- tetragonal CoPt₅Si₃ in I4̄m2: DFT (r2SCAN) lowest Γ-point phonon frequency excluding acoustic modes (imaginary reported as negative) 74.11 1/cm
- cubic PaRu₂In in Fm3̄m, -1.6% biaxial strain in the (001) plane: DFT (PBEsol) lowest Γ-point phonon frequency excluding acoustic modes (imaginary reported as negative) 100.4 1/cm
- cubic TiMnFeGa in P4̄3m: DFT (PBEsol) lowest Γ-point phonon frequency excluding acoustic modes (imaginary reported as negative) 120.4 1/cm
- monoclinic SrCaO₄ in C2: MACE-MPA-0 (machine-learned potential) lowest Γ-point phonon frequency excluding acoustic modes (imaginary reported as negative) 118.3 1/cm
- trigonal Ti₄W₅ in P3̄m1: PET-OMAD-S (machine-learned potential) lowest Γ-point phonon frequency excluding acoustic modes (imaginary reported as negative) 60.62 1/cm
- Ga6N3PAs2 in P3m1: PET-OMAD-S (machine-learned potential) lowest Γ-point phonon frequency excluding acoustic modes (imaginary reported as negative) 23.27 1/cm
- C2H8CdI2N4Te2 in P21/c: rVV10 lowest Γ-point phonon frequency excluding acoustic modes (imaginary reported as negative) 12.47 1/cm
- trigonal NaZnCoH₆ in P312: SevenNet-0+D3(BJ) (machine-learned potential) lowest Γ-point phonon frequency excluding acoustic modes (imaginary reported as negative) 41.56 1/cm
- tetragonal MgPd₅Al₂ in I4/mmm: EAM (force field) (remark: doubtful: it relaxed to a cell whose proportions differ from the given one's by over 8%) lowest Γ-point phonon frequency excluding acoustic modes (imaginary reported as negative) 79.62 1/cm
- Ti3MoGa2 in Cmmm: SevenNet-l3i5 (machine-learned potential) lowest Γ-point phonon frequency excluding acoustic modes (imaginary reported as negative) 52.58 1/cm
- trigonal Zr₄Mo₂C₃ in P3m1: PET-OMat-S (machine-learned potential) lowest Γ-point phonon frequency excluding acoustic modes (imaginary reported as negative) 35.76 1/cm
- orthorhombic Mn₅In in Cmmm: MACE-MPA-0 (machine-learned potential) lowest Γ-point phonon frequency excluding acoustic modes (imaginary reported as negative) 107.4 1/cm
- rhombohedral PtAuSn₆ in R3̄: DFT (r2SCAN) lowest Γ-point phonon frequency excluding acoustic modes (imaginary reported as negative) 36.36 1/cm
- triclinic C₁₁H₁₅CuCl₂N₂O₂ in P1: rVV10 (remark: doubtful: the cell isn't fully relaxed) lowest Γ-point phonon frequency excluding acoustic modes (imaginary reported as negative) 36.96 1/cm
- cubic Li₂CdSn in F4̄3m: SevenNet-0 (machine-learned potential) lowest Γ-point phonon frequency excluding acoustic modes (imaginary reported as negative) 100.4 1/cm
- cubic YAG (Y₃Al₅O₁₂) in Ia3̄d, on the lattice of Y3Fe5O12: SevenNet-0 (machine-learned potential) lowest Γ-point phonon frequency excluding acoustic modes (imaginary reported as negative) 49.97 1/cm
- trigonal Y₂Pt₃PdAl₂ in P3m1: MACE-MPA-0 (machine-learned potential) lowest Γ-point phonon frequency excluding acoustic modes (imaginary reported as negative) 58.11 1/cm
- Ti4InN2S in P-6m2: HSEsol lowest Γ-point phonon frequency excluding acoustic modes (imaginary reported as negative) 84.50 1/cm
- orthorhombic NaBiSn₂O₆ in Cmm2: MACE-MPA-0 (machine-learned potential) (remark: doubtful) lowest Γ-point phonon frequency excluding acoustic modes (imaginary reported as negative) -77.92 1/cm
- Ba4Ta2O9 in P63/m, +2.4% uniaxial strain along [1-100], other dimensions held: DFT (PBEsol) lowest Γ-point phonon frequency excluding acoustic modes (imaginary reported as negative) 36.45 1/cm, average high-frequency dielectric constant 3.908, polarization-averaged long-wavelength refractive index 1.977
- trigonal Ca₂Al₂Te₅ in P3̄m1: PET-MAD-S 1.6+D3(BJ) (machine-learned potential) lowest Γ-point phonon frequency excluding acoustic modes (imaginary reported as negative) 29.95 1/cm
- SrNi2Ga5 in Immm: PET-OMat-S (machine-learned potential) lowest Γ-point phonon frequency excluding acoustic modes (imaginary reported as negative) 58.21 1/cm
- tetragonal K₂Ca₂SbBi in P4mm: DFT (LDA) lowest Γ-point phonon frequency excluding acoustic modes (imaginary reported as negative) 55.35 1/cm
- tetragonal V₄GaGe in P4/mmm: PET-MAD-S 1.6 (machine-learned potential) lowest Γ-point phonon frequency excluding acoustic modes (imaginary reported as negative) 128.9 1/cm